Task: estimate the ωB97M-V/C-PCM//B3LYP-D4 result for the silicon nitride wet-etch step in which water, aided by NH3, cleaves the Si-N bond of the model cluster Si(NH2)3-NH2 in aqueous solution (1 M etchant, 3 more waters treated explicitly, associative channel) (remark: this method missed its lab check; in ωB97M-V/SMD it lies below a neighboring minimum, so is no barrier from that side).
Answer: ΔG‡(TS1) vs. separated reactants (Si–O formation + H transfer, 25 °C) 77.3 kJ/mol and Gibbs energy ΔG of transition state 2 (transfer of hydrogen) relative to the infinitely separated reactants at 25 °C 76.2 kJ/mol

Task: estimate the r²SCAN-D4/SMD//B3LYP-D4 result for the aqueous oxidation of the Ge-Ge bond of GeH(GeH3)F-GeH3 (a cluster model of germanium) by H2O2 (3 further explicit waters, etchant at 1 mol/L, multistep oxidation) (remark: this method missed its lab check; in ωB97M-V/SMD it lies below a neighboring minimum, so is no barrier from that side).
Answer: G_rel of the 1st TS (Ge–O formation with 2-fold H transfer, 25 °C, separated reactants as reference) 50.9 kJ/mol

Q: What does DLPNO-CCSD(T)/CBS//B3LYP-D4 plus ωB97M-V/SMD solvation give for the SiF3-NHSiH3 + NH3 reaction in water (Si–N bond breaking, silicon nitride cluster model) (1 M etchant, 3 more waters treated explicitly, associative channel) (remark: this method missed its lab check; no saddle was found, so a constrained structure stands in for it; in ωB97M-V/SMD it lies below a neighboring minimum, so is no barrier from that side)?
A: The ΔG‡(TS1) vs. separated reactants (Si–O formation + H transfer, 25 °C) is 31.1 kJ/mol.

Q: What does r²SCAN-D4/SMD//B3LYP-D4 give for the aqueous cleavage of the Si-N bond of Si(SiH3)(NH2)2-NHSiH3 (a cluster model of silicon-rich nitride) by HF (3 further explicit waters, etchant at 1 mol/L, associative path) (remark: this method missed its lab check; in ωB97M-V/SMD it lies below a neighboring minimum, so is no barrier from that side)?
A: The G_rel of the 1st TS (forming Si–F bond, 25 °C, zero at separated reactants) is 5.3 kJ/mol, the ΔG(separated reactants → TS2) at 25 °C with 2 H transfers in TS2 is -18.1 kJ/mol, the ΔG(TS4) vs. separated reactants (H transfer, 25 °C) is -32.9 kJ/mol and the Gibbs energy of the sixth activated complex (Si-N cleavage) minus the summed Gibbs energies of the isolated reactants at 25 °C is -20.3 kJ/mol.

Task: estimate the ωB97M-V/SMD//B3LYP-D4 result for the rupture of the Ge–H bond in GeH(GeH3)2-H (a cluster representing germanium) on reaction with OH⁻ in aqueous medium (direct reaction in 1 M etchant without forming an adduct, 4 extra explicit solvent waters) (remark: this method missed its lab check; no saddle was found, so a constrained structure stands in for it).
Answer: Gibbs energy at 25 °C of transition state 1 (Ge–O formation with Ge–H scission) with respect to the infinitely separated reactants 118.2 kJ/mol

Q: What does r²SCAN-D4/SMD//B3LYP-D4 give for water-induced Si–Ge bond scission in aqueous SiH2(OH)-GeH3 (a molecular model of SiGe) (model with 3 extra explicit waters, reacting associatively in pure water) (remark: this method missed its lab check; in ωB97M-V/SMD it lies below a neighboring minimum, so is no barrier from that side)?
A: The G_rel of the 1st TS (Si–O formation with 2-fold H transfer, 25 °C, separated reactants as reference) is 65.8 kJ/mol and the Gibbs energy at 25 °C of the second transition state, where the silicon–germanium bond breaks, referenced to infinitely separated reactants is 74.8 kJ/mol.

Q: What does LC-ωPBE-D3(BJ)/SMD//B3LYP-D4 give for the aqueous oxidation of the Si-Si bond of Si(SiH3)(OH)2-SiH3 (a cluster model of silicon) by H2O2 with F⁻ (+3 explicit H2O, [preassociated etchant] = 1 M, stepwise oxidation) (remark: this method missed its lab check; in ωB97M-V/SMD it lies below a neighboring minimum, so is no barrier from that side)?
A: The ΔG‡(TS1) vs. separated reactants (Si–O formation + H transfer, 25 °C) is 55.7 kJ/mol.

Q: What does r²SCAN-D4/SMD//B3LYP-D4 give for the Si–N scission of a water-solvated silicon nitride cluster (Si(NHSiH3)F2-NHSiH3) by HF in combination with the H3O⁺ cation (reactants plus 3 explicit H2O, preformed etchant complex conc. 1 M, associative mechanism) (remark: this method missed its lab check; a structure keeps a stray imaginary mode)?
A: The ΔG‡(TS1) vs. separated reactants (Si–F formation + H transfer, 25 °C) is 38.8 kJ/mol.

Q: What does LC-ωPBE-D3(BJ)/SMD//B3LYP-D4 give for the aqueous cleavage of the Ge-O bond of Ge(OH)3-OSiH3 (a cluster model of SiGe's oxide) by HBr (3 further explicit waters, etchant at 1 mol/L, its parts already together, associative path) (remark: this method missed its lab check; in ωB97M-V/SMD it lies below a neighboring minimum, so is no barrier from that side)?
A: The G_rel of the 1st TS (Ge–Br formation with 2-fold H transfer, 25 °C, separated reactants as reference) is 43.0 kJ/mol.

Task: estimate the PBE0-D3(BJ)/SMD//B3LYP-D4 result for Si–Cl bond scission via acid hydrolysis with H3O⁺(aq) in the post-halogen-etch silicon model cluster SiH2(SiH3)–Cl (1 M etchant, 3 more waters treated explicitly, associative channel) (remark: this method missed its lab check; no saddle was found, so a constrained structure stands in for it; probably too high, as the hydronium must stay beside the bond).
Answer: G_rel of the 1st TS (forming Si–O bond, 25 °C, zero at separated reactants) 52.3 kJ/mol

Task: estimate the PBE0-D3(BJ)/SMD//B3LYP-D4 result for aqueous-phase oxidation by the HO2⁻ anion of the Ge–H bond in SiGe modeled as a GeH(SiH3)(OH)–H cluster (3 extra explicit H2O, [etchant] = 1 M, multistep oxidation pathway) (remark: this method missed its lab check; no saddle was found, so a constrained structure stands in for it).
Answer: G_rel of the 1st TS (forming Ge–O bond, 25 °C, zero at separated reactants) 23.6 kJ/mol

Q: What does PBE0-D3(BJ)/SMD//B3LYP-D4 give for the aqueous cleavage of the B-N bond of B(OH)2-NHSiH3 (a cluster model of SiBN) by water (3 further explicit waters, in pure water, associative path) (remark: this method missed its lab check; in ωB97M-V/SMD it lies below a neighboring minimum, so is no barrier from that side)?
A: The G_rel of the 1st TS (forming B–O bond, 25 °C, zero at separated reactants) is 66.0 kJ/mol.

Q: What does ωB97M-V/SMD//B3LYP-D4 give for H3PO4-mediated Si–O bond scission in the SiO2 model cluster Si(OSiH3)2(OH)-OSiH3 in water (1 M etchant, 3 more waters treated explicitly, associative channel) (remark: this method missed its lab check; in ωB97M-V/SMD it lies below a neighboring minimum, so is no barrier from that side)?
A: The G_rel of the 1st TS (Si–O formation with 2-fold H transfer, 25 °C, separated reactants as reference) is 71.1 kJ/mol.

Q: What does ωB97M-V/C-PCM//B3LYP-D4 give for the oxidation of the In–Sb bond in the InSb cluster model InCl2(H2O)-SbH2 by H2O2 in aqueous solution (3 extra explicit H2O, [etchant] = 1 M, multistep oxidation pathway) (remark: this method missed its lab check; probably too high, as this functional overestimates saddles with a long O-O bond; includes the metal's uptake of water; the metal may hold too few waters)?
A: The Gibbs energy of the first transition state relative to the separated reactants (Sb-O forms, O-O breaks and 3 H transfers, 25 °C) is 118.5 kJ/mol.

Task: estimate the r²SCAN-D4/SMD//B3LYP-D4 result for Si–Br bond scission via acid hydrolysis with H3O⁺(aq) in the post-halogen-etch silicon model cluster Si(SiH3)3–Br (1 M etchant, 3 more waters treated explicitly, associative channel) (remark: this method missed its lab check; no saddle was found, so a constrained structure stands in for it; probably too high, as the hydronium must stay beside the bond).
Answer: G_rel of the 1st TS (forming Si–O bond, 25 °C, zero at separated reactants) 63.5 kJ/mol and ΔG(TS2, Si–Br cleavage + H transfer) vs. separated reactants at 25 °C 87.1 kJ/mol

Task: estimate the LC-ωPBE-D3(BJ)/SMD//B3LYP-D4 result for the aqueous cleavage of the Si-Ge bond of SiHF2-GeH3 (a cluster model of SiGe) by HF2⁻ (3 further explicit waters, etchant at 1 mol/L, associative path) (remark: this method missed its lab check; in ωB97M-V/SMD it lies below a neighboring minimum, so is no barrier from that side).
Answer: G_rel of the 1st TS (forming Si–F bond, 25 °C, zero at separated reactants) 24.0 kJ/mol and ΔG(TS4) vs. separated reactants (H transfer, 25 °C) 12.5 kJ/mol